crystal & case & method & remark & electrostatic potential step with 3×10¹³ holes per cm² [mV] & electrostatic potential step with 1×10¹³ holes per cm² [mV] & electrostatic potential step with 0.3×10¹³ holes per cm² [mV] & electrostatic potential step with no carriers [mV] & electrostatic potential step with 0.3×10¹³ electrons per cm² [mV] & electrostatic potential step with 1×10¹³ electrons per cm² [mV] \\
\hline
4-layer WS$_2$ slab with the stacking sequence AbA BcB AbA BcB & site order bottom to top, uppercase = anion, symmetric double-gate doping, T$_{el}$ = 300 K, fixed ions, ΔV = V$_{vac}$(top) − V$_{vac}$(bottom), each extrapolated to the midplane of the outermost atoms & rev-vdW-DF2 with spin-orbit coupling & the same calculation in r2SCAN+rVV10 missed its lab check & -55.3 & -65.1 & -63.0 & -60.5 & -61.1 & -55.2 \\